DFT results

- NbCrN in P4/nmm, W substituting for Nb, 1 in 8: LAK N(E) within ~0.4 eV of EF 0.380 states/eV per atom
- Fe7CoB4 in Amm2, orthorhombic, substitutional Cr impurity at the Fe site (site 2 of 5), substituted fraction x = 1/21: PBEsol N(E) within ~0.4 eV of EF 0.883 states/eV per atom, spin polarisation of the electronic states near the Fermi level -5.60 %, total magnetic moment per cell 33.85 Bohr magnetons, maximum local spin moment 1.898 Bohr magnetons
- Pd6MgIn in Cmmm, orthorhombic: HSE06 N(E) within ~0.4 eV of EF 0.343 states/eV per atom
- niobium(II) oxide in Pm-3m, cubic: optB88-vdW N(E) within ~0.4 eV of EF 0.413 states/eV per atom
- Co6SiGe2 in P-62m, hexagonal, substitutional As impurity at the Ge site, substituted fraction x = 1/6: MS-PBEl (remark: doubtful: the cells may be in different spin or electronic states, so their differences needn't come from the stated change) N(E) within ~0.4 eV of EF 0.652 states/eV per atom, spin polarisation of the electronic states near the Fermi level -54.71 %, total magnetic moment per cell 19.94 Bohr magnetons, maximum local spin moment 1.367 Bohr magnetons
- Pd2Sn in Pnma, In substituting for Sn, 1 in 8: r²SCAN N(E) within ~0.4 eV of EF 0.320 states/eV per atom
- Ta2Mo2S5Se3 in P3m1, trigonal, substitutional Sb impurity at the Ta site (next to 3 S and 3 Se), substituted fraction x = 1/6: rVV10 N(E) within ~0.4 eV of EF 0.347 states/eV per atom
- 2H-tantalum disulphide, substitutional As impurity at the Ta site, substituted fraction x = 1/8: r²SCAN+rVV10 (remark: doubtful: the cells may differ in a second way, such as a distortion that only some of them made, so their differences needn't come from the stated change) N(E) within ~0.4 eV of EF 0.445 states/eV per atom